Simulation summary

- baddeleyite-type hafnia, wavelength: 213, thickness: 1200, diameter: 40, bias: 3, gap: HSE06, bands: hse06: a photodiode's simulation (drift-diffusion, with HSE06's gap and carriers and r2SCAN's spectrum) photodiode 3 dB bandwidth 4.85 GHz, quantum efficiency under 213 nm illumination 88 %, bandwidth-efficiency product (BEP) 4.28 GHz, J_sat 2207.8 A/cm²
- SrNiO3 (space group C2/m): r2SCAN+U+rVV10 net magnetization 0.0 Bohr magnetons per atom
- Ruddlesden-Popper strontium orthotitanate (space group I4/mmm): HSE net magnetization 0.0 Bohr magnetons per atom
- CaO2V (space group R-3m): r²SCAN modulus of rigidity (G) 97 GPa, Young's modulus (Y) 241 GPa